DFT results

formula & space group & functional & theoretical difference between the minimum direct gap and the fundamental gap with the TASK functional [eV] \\
\hline
foordite (SnNb2O6) & - & TASK & 0.10 \\
CaHgO2 & R-3m & TASK & 0.72 \\
BaCu2Se2 & Pnma & TASK & 0.00 \\
KBaBO3 & C2/m & TASK & 0.06 \\